At the DFT (PBEsol) level, Sn$_2$Zn$_2$As$_2$PSb (P1) shows an energy of mixing ΔE$_{mix}$ (reference states: Zn$_2$Sn$_2$As$_3$Sb and Zn$_2$Sn$_2$P$_3$Sb, both in space group C2) of -3.891 meV/atom.